At the r2SCAN level, TiAlScO5 (space group No. 61) shows a volumetric mass density of 3.68 g/cc, a signed distance to the hull of all other phases (positive above) of 26 meV atom⁻¹ and a cohesive energy (E_coh) of 6.78 eV atom⁻¹.